According to r2SCAN, Co4GaGe3 (R3) has a density of 8.87 g/cm³, an energy above competing phases of 39 meV/atom, a cohesive energy of 4.26 eV/atom and a states at Fermi level of 0.19 per eV per atom.

According to r2SCAN+rVV10, CsKGeS3 (C2/m) has a density of 3.12 g/cm³, an energy above competing phases of 0 meV/atom and a cohesive energy of 3.64 eV/atom.

According to r2SCAN+rVV10, RbAsH2 (Pmmn) has a density of 2.86 g/cm³, an energy above competing phases of 6 meV/atom and a cohesive energy of 2.44 eV/atom.

According to r2SCAN+rVV10, Ca8N5 (F-43m) has a density of 2.47 g/cm³, an energy above competing phases of 47 meV/atom, a cohesive energy of 4.14 eV/atom and a states at Fermi level of 0.02 per eV per atom.